First-principles data

SrMg5Y4 (#123), neutral missing Mg atom (site 1 of 3), relative to the pure elements, supercell of 40 atoms / HSE (remark: doubtful: it includes the strain energy of another functional's geometry) / formation enthalpy 1.79 eV